a parallel bilayer of MoS2 in AbA BcB stacking, under a vertical pressure of 2 GPa, sites lettered from the bottom, anions in capitals / HSE06 on r2SCAN+rVV10 geometries (remark: not checked against measurements) / zone-center VBM energy with the top-side vacuum level set to zero: -5.832 eV / fraction of the VBM probability density in layer 1 from the bottom: 46 % / fraction of the VBM probability density in layer 2 from the bottom: 54 % / conduction band edge at K with respect to the vacuum level above the slab: -4.317 eV / proportion of the conduction-band-edge state localised in layer 1 from the bottom: 100 % / proportion of the conduction-band-edge state localised in layer 2 from the bottom: 0.00 %
a 5-layer stack of BN in Ab Bc Cb Ba Ab stacking, sites lettered from the bottom, anions in capitals / rev-vdW-DF2 with spin-orbit coupling (remark: not checked against measurements) / VBM at K relative to the vacuum level above: -5.757 eV / fraction of the VBM probability density in layer 1 from the bottom: 100 % / fraction of the VBM probability density in layer 2 from the bottom: 0.00 % / fraction of the VBM probability density in layer 3 from the bottom: 0.00 % / fraction of the VBM probability density in layer 4 from the bottom: 0.00 % / fraction of the VBM probability density in layer 5 from the bottom: 0.00 %